| crystal | symmetry | case | method | remark | result | experiment |
|---|---|---|---|---|---|---|
| AgCu2GaS4 | #31 | -1% uniaxial strain along [001] | r²SCAN | - | longest Ga bond length in the first coordination shell 2.299 angstrom; avg. transverse strain ε_T 0.354 % | - |
| ZnGaAlS4 | #82 | -2.4% biaxial strain in the (001) plane | r²SCAN | doubtful | hole effective mass m_h* harmonically averaged over directions 0.586 m_e | - |
| Fe2Cu4SeS3 | #8 | - | r²SCAN | - | theoretical density 6.580 g/cm³; mean NN distance 2.244 angstrom; unit cell dimension a 11.17 angstrom; b 5.024 angstrom; unit cell dimension c 5.603 angstrom; conventional unit cell angle β 119.7 deg | - |
| SnTa2TiO8 | #10 | at 7.5 GPa | r²SCAN | - | average DOS within approximately ±0.4 eV of the Fermi level 0.292 states/eV per atom; spin polarisation near the Fermi level 46.96 %; maximum spin magnetic moment on a single atom 0.719 Bohr magnetons | - |
| HgCu8 | #139 | - | r²SCAN | - | theoretical density 10.47 g/cm³; mean NN distance 2.498 angstrom; unit cell dimension a 7.826 angstrom; unit cell dimension c 3.671 angstrom; avg. NN distance at the Hg site (12 neighbors) 2.671 angstrom | - |
| trigonal selenium | - | +3% shear strain between [11-20] and [0001] | HSE06+D3 | - | calculated E_gap 2.0 eV | unstrained Se (P3121): band gap = 1.8 eV (298 K) |
| Mn5CoZn4 | #123 | - | r²SCAN | - | magnetic moment per atom 2.0 μB/atom | - |
| Hf4NiPd7Sn4 | #215 | - | r²SCAN | - | calculated E_gap 0.0 eV | - |